Computed values

Hf2GeP (space group P63/mmc) was studied in PBEsol, where its ratio of the resistivity along the least conductive direction to that along the most conductive equals 1.37, its smallest principal value of the phonon-limited resistivity tensor at 300 K equals 47.66 μΩ cm, its line resistivity at 8 nm linewidth and 300 K (square cross-section) equals 59.4 μΩ cm, its Drude transport lifetime τtr at T = 300 K equals 6.1 fs, its PBEsol plasma energy equals 3.72 eV and its Ziman resistivity ρe-ph at T = 77 K equals 9.92 μΩ cm. Zr2CdN (space group P63/mmc) was studied in PBEsol, where its ratio of the resistivity along the least conductive direction to that along the most conductive equals 1.67, its smallest principal value of the phonon-limited resistivity tensor at 300 K equals 19.77 μΩ cm, its line resistivity at 8 nm linewidth and 300 K (square cross-section) equals 33.6 μΩ cm, its Drude transport lifetime τtr at T = 300 K equals 13.5 fs, its PBEsol plasma energy equals 3.99 eV and its Ziman resistivity ρe-ph at T = 77 K equals 3.28 μΩ cm. Within PBEsol, LiNiH2 (space group P4/mmm) is found to have a ratio of the resistivity along the least conductive direction to that along the most conductive of 3.30, a smallest principal value of the phonon-limited resistivity tensor at 300 K of 6.27 μΩ cm and a line resistivity at 8 nm linewidth and 300 K (square cross-section) of 10.7 μΩ cm. antiperovskite La3AlN was studied in PBEsol, where its ratio of the resistivity along the least conductive direction to that along the most conductive equals 1.00, its smallest principal value of the phonon-limited resistivity tensor at 300 K equals 32.26 μΩ cm and its line resistivity at 8 nm linewidth and 300 K (square cross-section) equals 46.7 μΩ cm.